DFT results

crystal & method & log10(ρc [Ω·cm²]) \\
\hline
Sb-on-Si defect in atomic layer 4 (site 1, next to 4 Si atoms) of the Si/amorphous Pt0.50Si0.50 junction, sample 1 & a tunnelling model on HSE06 + SOC & -9.37 \\
S impurity occupying Ge site 2 in the amorphous Ni0.50Ge0.50 contact film on Ge (sample 3, neighbouring atoms: 2 Ni and 3 Ge) & a tunnelling model on HSE06 + SOC & -9.15 \\
As replacing Si in atomic layer 5 of the interface between amorphous Ti0.50(Si,Ge)0.50 and Si0.5Ge0.5 (site 1, coordinated to 1 Ge and 3 Si, wide sample 2) & a tunnelling model on HSE06 + SOC & -9.16 \\
B-on-Si defect in atomic layer 3 (site 1, next to 4 Si atoms) of the Si/amorphous Ti0.50Si0.50 junction, sample 26 & a tunnelling model on HSE06 + SOC & -8.76 \\
Sb_Si at the a-Co0.50Si0.50/Si contact (sample 4, plane 1, site 3, neighbours: 3 Co, 2 Si) & a tunnelling model on r²SCAN (VASP, relaxed) & -9.18 \\
In for Si in plane 2 (site 3, with 4 Si as neighbours) at a contact of amorphous Ti0.33Si0.67 on Si, sample 4 & a tunnelling model on r²SCAN (VASP, relaxed) & -9.31 \\
Al-on-Si defect in atomic layer 2 (site 3, next to 4 Si atoms) of the Si/amorphous Ti0.33Si0.67 junction, sample 1 & a tunnelling model on r²SCAN (VASP, unrelaxed) & -9.23 \\
Sb_Si at the a-Ti0.50Si0.50/Si contact (sample 16, plane 2, site 4, neighbours: 3 Ti, 3 Si) & a tunnelling model on r²SCAN (VASP, relaxed) & -9.25 \\
Ga for Si in plane 2 (site 1, with 3 Ge and 1 Si as neighbours) at a contact of amorphous Ti0.50(Si,Ge)0.50 on Si0.5Ge0.5, sample 4 & a tunnelling model on HSE06 + SOC & -9.03 \\
S_Ge at the a-Ti0.50Ge0.50/Ge contact (sample 2, plane 2, site 3, neighbours: 1 Ti, 4 Ge) & a tunnelling model on r²SCAN (VASP, relaxed) & -9.49 \\
Sn impurity occupying Si site 2 in the amorphous Ti0.50Si0.50 contact film on Si (sample 4, neighbouring atoms: 5 Ti and 2 Si) & a tunnelling model on r²SCAN (VASP, relaxed, spin orbit: False) & -9.38 \\
As-on-Si defect in atomic layer 4 (site 1, next to 4 Si atoms) of the Si/amorphous Ti0.50Si0.50 junction, sample 6 & a tunnelling model on r²SCAN (VASP, unrelaxed) & -9.57 \\
substitutional S_Si in the amorphous film of the a-Ti0.50(Si,Ge)0.50/Si0.5Ge0.5 contact (wide sample 4, site 9, neighbours: 6 Ti, 2 Ge) & a tunnelling model on r²SCAN (VASP, relaxed) & -9.00 \\
P for Si in the film (site 8, with 4 Ti and 5 Si as neighbours) at a contact of amorphous Ti0.50Si0.50 on Si, wide sample 4 & a tunnelling model on HSE06 + SOC & -9.20 \\
Ga_Si at the a-Ti0.50Si0.50/Si contact (sample 15, plane 2, site 4, neighbours: 1 Ti, 4 Si) & a tunnelling model on r²SCAN (our DFT code, on VASP's structure) & -9.16 \\
substitutional B on Si site 1 (2 Ge and 2 Si neighbors) in layer 3 of the a-Ti0.50(Si,Ge)0.50/Si0.5Ge0.5 interface (sample 16) & a tunnelling model on r²SCAN (our DFT code, unrelaxed) & -9.38 \\
Se-on-Si defect in atomic layer 1 (site 1, next to 4 Si atoms) of the Si/amorphous Ni0.50Si0.50 junction, sample 3 & a tunnelling model on HSE06 (our DFT code, unrelaxed) & -9.36 \\
In-doped a-Ti0.33(Si,Ge)0.67/Si0.5Ge0.5 contact (sample 3, dopant on Ge site 3 in plane 2, with 1 Ge and 3 Si neighbors) & a tunnelling model on r²SCAN (VASP, relaxed) & -9.12 \\
P-on-Si defect in atomic layer 3 (site 3, next to 4 Si atoms) of the Si/amorphous Co0.50Si0.50 junction, sample 2 & a tunnelling model on HSE06 (our DFT code, unrelaxed) & -9.38 \\
substitutional sulfur dopant at the amorphous-Ti0.50Si0.50-on-Si contact (wide sample 1, atomic layer 1, Si site 7, neighbouring atoms: 4 Ti and 3 Si) & a tunnelling model on r²SCAN (VASP, unrelaxed) & -9.35 \\
In-on-Si defect in atomic layer 2 (site 4, next to 4 Si atoms) of the Si/amorphous Mo0.33Si0.67 junction, sample 2 & a tunnelling model on HSE06 + SOC & -8.72 \\
substitutional Al on Si site 1 (1 Ge and 3 Si neighbors) in layer 5 of the a-Ti0.33(Si,Ge)0.67/Si0.5Ge0.5 interface (sample 4) & a tunnelling model on r²SCAN (our DFT code, on VASP's structure) & -9.43 \\
Se-on-Si substitution with 1 Ni, 2 Ge and 2 Si neighbours at the a-Ni0.50(Si,Ge)0.50-on-Si0.5Ge0.5 contact (layer 2, site 4, sample 4) & a tunnelling model on r²SCAN (VASP, relaxed) & -9.27 \\
phosphorus impurity in a cavity of the amorphous Pt0.50Si0.50 overlayer at its contact with the silicon substrate (site 3, neighbouring 5 Pt and 3 Si, sample 3) & a tunnelling model on r²SCAN (VASP, unrelaxed) & -8.82 \\